As measured, PtU (Cmcm) has a saturation moment per atom of 0.113 μB (CrB type).
Task: estimate the DFT (LDA) result for PtU in Cmcm, No. 63 (remark: doubtful: this method may have relaxed the cell to another structure than the given one).
Answer: net magnetic moment μ 0.25 μ_B/atom

Task: estimate the DFT-r2SCAN result for the (001) facet of Au<sub>6</sub>CrPd<sub>5</sub> in Immm, No. 71 (film thickness 11.9 Å) (remark: not the ground state).
Answer: net magnetic moment μ 0.34 μ_B/atom

Task: estimate the DFT-HSE06 result for the (001) facet of scheelite europium vanadate (film thickness 11.3 Å).
Answer: net magnetic moment μ 1.00 μ_B/atom

Task: estimate the OFR2 result for Co<sub>3</sub>Ni<sub>3</sub>Pd<sub>2</sub> in R3m, No. 160.
Answer: net magnetic moment μ 0.99 μ_B/atom

Q: What does N12 give for Ir<sub>2</sub>Se<sub>2</sub>Te<sub>4</sub>V in Cm, No. 8?
A: The net magnetic moment μ is 0.16 μ_B/atom.

Task: estimate the DFT-r2SCAN result for a 2D sheet of Fe<sub>2</sub>Ga<sub>2</sub>S<sub>5</sub> in P6<sub>3</sub>/mmc, No. 194 (N = 2 layers) (remark: not the ground state).
Answer: net magnetic moment μ 0.89 μ_B/atom

Task: estimate the DFT-r2SCAN result for the (101) facet of MnSb<sub>2</sub>Sr in P4/nmm, No. 129 (film thickness 12.2 Å) (remark: not the ground state).
Answer: net magnetic moment μ 0.92 μ_B/atom

Q: What does DFT-PBEsol give for the (11-20) facet of hexagonal close-packed nickel (film thickness 4.9 Å)?
A: The net magnetic moment μ is 0.71 μ_B/atom.